| compound | case | functional | remark | result |
|---|---|---|---|---|
| Ru(acac)2(CO)2 adsorbed on Ru(0001) precovered with 4.4 C2H5 per nm² | 1.59 nm² cell, acac: acetylacetonate | rev-vdW-DF2 | the layer rearranges into a higher form than its reference, and a lower one may exist; the search may have missed a lower arrangement of the layer | shortest bond from adsorbate Ru to surface Ru 2.99 Å; shortest adsorbate-to-substrate C–Ru bond distance 1.91 Å; shortest adsorbate-to-substrate O–Ru bond distance 2.08 Å; d_max(C-C) within the adsorbate 1.52 Å; maximum Ru-O bond length within the adsorbate 2.15 Å; maximum C-O bond length within the adsorbate 1.41 Å |
| surface-bound Ru(CH₃C(CH)C(CH₂)CH₃) on the aluminum/ruthenium-terminated (110) facet of RuAl | - | rev-vdW-DF2 | some starts fell apart, so it may be short-lived | shortest bond from adsorbate Ru to surface Ru 2.32 Å; shortest adsorbate-to-substrate Ru–Al bond distance 2.37 Å; shortest adsorbate-to-substrate C–Ru bond distance 2.22 Å; shortest adsorbate-to-substrate C–Al bond distance 2.33 Å; adsorbate Ru–C bond length 2.07 Å; d_max(C-C) within the adsorbate 1.52 Å |